orthorhombic Y₃SnTe₂ (Immm), tellurium-site iodine, 25% I by DFT (r2SCAN) -> density of states within about 0.4 eV of the Fermi energy 0.432 states/eV per atom
trigonal Hf₃PdNiAuAl₃ (P3), neutral hafnium vacancy, 27-atom cell by DFT (r2SCAN) -> average outward displacement of the defect's nearest neighbors -0.052 Å, maximum atomic displacement in the host lattice 0.207 Å
Zr4C3P (R-3m), (11-20) surface, 6.7 Å film by r2SCAN+SOC -> density of states within about 0.2 eV of the Fermi energy 0.386 states/eV per atom
tetragonal Au₃Ag₂ (P4/m), neutral silver on the gold site (next to 8 Ag and 4 Au), 30-atom cell, Au-rich by DFT (PBEsol) -> E_form 0.2 eV